DFT results

| Formula | Space group | Functional | Result |
|---|---|---|---|
| CuCd3Br8 | C2/m | r²SCAN+rVV10 | out-of-plane distance between a layer's outermost nuclei 3.27 Å; bulk layer spacing d 6.23 Å; closest atomic contact between neighboring layers 3.78 Å |
| AsSeS | C2/m | r²SCAN+rVV10 | out-of-plane distance between a layer's outermost nuclei 2.63 Å; bulk layer spacing d 5.31 Å; closest atomic contact between neighboring layers 3.24 Å |
| C9H10NO9Tb | P-1 | r²SCAN+rVV10 | out-of-plane distance between a layer's outermost nuclei 14.77 Å; bulk layer spacing d 9.75 Å; closest atomic contact between neighboring layers 1.75 Å |
| C4H6FO6Tb | C2/m | r²SCAN+rVV10 | out-of-plane distance between a layer's outermost nuclei 8.54 Å; bulk layer spacing d 7.69 Å; closest atomic contact between neighboring layers 1.88 Å |
| UHSeBr | R3m | r²SCAN+rVV10 | out-of-plane distance between a layer's outermost nuclei 3.75 Å; strain ε of the layer when freed from the bulk 0.0 %; bulk layer spacing d 6.87 Å; closest atomic contact between neighboring layers 3.84 Å |
| SrCaNi | P21/m | r²SCAN+rVV10 | out-of-plane distance between a layer's outermost nuclei 5.04 Å; bulk layer spacing d 7.94 Å; closest atomic contact between neighboring layers 4.18 Å |
| VOBr | Pmmn | r²SCAN+U+rVV10 | out-of-plane distance between a layer's outermost nuclei 5.51 Å; strain ε of the layer when freed from the bulk 0.0 %; bulk layer spacing d 8.42 Å; closest atomic contact between neighboring layers 3.86 Å |
| NiCoMnTe3 | P2_1/m | r²SCAN+rVV10 | out-of-plane distance between a layer's outermost nuclei 3.76 Å; bulk layer spacing d 6.66 Å; closest atomic contact between neighboring layers 3.76 Å |